As2 Li2 Te3 Y4 [Imm2] | PBE | magnetization M: 0.00 μB/atom
PrFe3CoSi4 [I4/mmm] | r2SCAN (remark: 4f moments left out) | magnetization M: 0.00 μB/atom
Na2CdCl4 [Cmmm] | r2SCAN+rVV10 | magnetization M: 0.00 μB/atom
Al2 Fe3 Th1 [Cmmm] | r2SCAN | magnetization M: 1.20 μB/atom
Ag2 Hg1 I2 S1 [C222_1] | r2SCAN | magnetization M: 0.00 μB/atom
In1 Ni2 O6 Sb1 [R3] | r2SCAN | magnetization M: 0.00 μB/atom
Sb1 Zr3 [Pm-3n] | PBE | magnetization M: 0.00 μB/atom
zirconium trisulphide [P2_1/m] | r2SCAN | magnetization M: 0.00 μB/atom